Simulation summary

Within GGA-PBE, NbSiC2 [Ima2] is found to have a density of 4.849 g/cm^3, an average distance from each atom to its closest neighbor of 1.956 Å, a lattice parameter along the a axis of 6.503 Å, a lattice parameter b of 6.684 Å and a length of lattice vector c of 9.141 Å. GaAlN2 [Pna21] was studied in GGA-PBEsol, where its density equals 4.745 g/cm^3, its average distance from each atom to its closest neighbor equals 1.904 Å, its lattice parameter along the a axis equals 5.449 Å, its lattice parameter b equals 6.286 Å, its length of lattice vector c equals 5.096 Å and its shortest Ga–X distance (X any atom) equals 1.947 Å. Within GGA-PBE, TaMo3As4 [Fmm2] is found to have a density of 9.560 g/cm^3 and an average distance from each atom to its closest neighbor of 2.576 Å. A15 V3Sn [Pm-3n] was studied in r²SCAN, where its density equals 7.482 g/cm^3, its average distance from each atom to its closest neighbor equals 2.543 Å, its lattice parameter along the a axis equals 4.940 Å and its V-site bond length averaged over the 14 nearest neighbours equals 2.870 Å. In the lab, V3Sn (Pm-3n) shows a = 4.96 Å (beta-W type, polycrystal, X-ray diffraction). Within GGA-PBE, InScO3 [R32] is found to have a density of 5.477 g/cm^3, an average distance from each atom to its closest neighbor of 2.115 Å, a lattice parameter along the a axis of 5.459 Å, a length of lattice vector c of 14.65 Å and a Sc-site bond length averaged over the 6 nearest neighbours of 2.148 Å. β′-NbRu was studied in GGA-PBEsol, where its density equals 10.41 g/cm^3 and its average distance from each atom to its closest neighbor equals 2.725 Å. NbWSn2S8 [Pmm2] was studied in PBE+D3(BJ), where its density equals 5.168 g/cm^3, its average distance from each atom to its closest neighbor equals 2.472 Å, its lattice parameter along the a axis equals 3.409 Å, its lattice parameter b equals 11.70 Å, its length of lattice vector c equals 6.210 Å and its W-site bond length averaged over the 6 nearest neighbours equals 2.420 Å. Within GGA-PBE, beta-MnNi ((110) plane strained biaxially by -1.2%) (remark: not the ground state) is found to have a density of 7.886 g/cm^3, an average distance from each atom to its closest neighbor of 2.478 Å, a shortest bond length from Ni to its first coordination sphere of 2.478 Å, a d_max from Ni to its first coordination shell of 2.514 Å and an ε_⊥ (normal to the (110) plane) of 0.925 %. Bi2Te3 [Pnma] was studied in PBE+D3(BJ), where its density equals 8.019 g/cm^3, its average distance from each atom to its closest neighbor equals 3.009 Å, its lattice parameter along the a axis equals 12.49 Å, its lattice parameter b equals 4.336 Å, its length of lattice vector c equals 12.25 Å and its avg. 1NN shell distance (Te site) equals 3.047 Å. Measurements on Bi2Te3 (tellurobismuthite, Bi2Te2S type, R-3m) find a density of 7.862 g/cm³ (298 K, X-ray diffraction). PbSnSb2 [R3m] was studied in PBE+D3(BJ), where its density equals 5.902 g/cm^3, its average distance from each atom to its closest neighbor equals 2.863 Å, its lattice parameter along the a axis equals 4.441 Å, its length of lattice vector c equals 28.14 Å and its avg. 1NN shell distance (Sb site) equals 2.904 Å. VMoP2 [P-6m2] was studied in GGA-PBE, where its density equals 6.076 g/cm^3, its average distance from each atom to its closest neighbor equals 2.426 Å, its lattice parameter along the a axis equals 3.254 Å, its length of lattice vector c equals 12.45 Å and its P-site bond length averaged over the 6 nearest neighbours equals 2.440 Å. Within r²SCAN, PtAg4 [Im-3m] is found to have a density of 9.376 g/cm^3, an average distance from each atom to its closest neighbor of 2.622 Å, a lattice parameter along the a axis of 6.054 Å and an Ag-site bond length averaged over the 2 nearest neighbours of 2.622 Å.